First-principles data

| formula | functional | remark | Φ_Bn [eV] | Φ_Bp [eV] |
|---|---|---|---|---|
| BaNbO3(110)/CaGa2As2(11-20) | r2SCAN+rVV10 with HSE06 band edges | this method failed a lab check: a barrier's change between two metals on one substrate | 0.872 | -0.469 |